Task: estimate the r2SCAN+rVV10 with HSE06 band edges result for a SnF4 (001)/PtF4 (100) junction.
Answer: valence band offset (film relative to the substrate) -1.61 eV and conduction band offset (film relative to the substrate) 0.63 eV